Simulation summary

individual Ge atom on the (0001) surface of Re by r²SCAN+rVV10 => d_min(adatom–Re) at the saddle point of the lowest-energy hopping path 2.48 Å, adatom z coordinate at the saddle point of the easiest hop, with the clean surface's topmost atom at z = 0 1.98 Å, Bader charge at the saddle point for the most favorable hop 0.00 e, abs(μ_spin) on the adatom (Hirshfeld, easiest-hop saddle) 0.00 μ_B